DD-PBE0 on HSE06 geometries gives the Si_N–V_N center in β-Si3N4 (charge -1, spin 1/2, on the N site with 3 Si at a mean 1.74 Å and the N site with 3 Si at a mean 1.74 Å, about C1 symmetry, nucleus: N with 3 Si at 1.73 to 1.74 Å, 6.03 Å from the atom with the most spin) (remark: this charge is never the stable one) a ¹⁴N isotropic hyperfine coupling constant of 7.53 MHz, a dipolar hyperfine coupling T of ¹⁴N (A∥ = A_iso + 2T) of 0.76 MHz, a CQ(¹⁴N) of -2.53 MHz and a spin density integrated over the atom's Voronoi cell of 0.016 electrons.